Within DFT-PBEsol, the coincidence interface of C54 TiSi2(001) with Ta-terminated WC-type TaN(0001) (matched at 7:19 surface cells, rotated by 4.2°, TaN strained by -1.2% and -1.8%, with a the shortest axis and c the longest) (remark: not checked against measurements; an idealized interface; its electronic or magnetic state is unsure) is found to have an energy per unit area to cleave the TiSi2 just behind its interfacial layer of 3.29 J/m².
Within RPBE, the coherent interface of C54 TiSi2(001) with Al-terminated α-Al2O3(0001) (matched at 1:1 surface cells, rotated by 0.1°, Al2O3 strained by 0.4% and -0.2%, with a the shortest axis and c the longest) (remark: not checked against measurements; an idealized interface; a lower structure may exist; the interface was relaxed in a higher electronic state) is found to have an energy per unit area to cleave the TiSi2 just behind its interfacial layer of 1.93 J/m².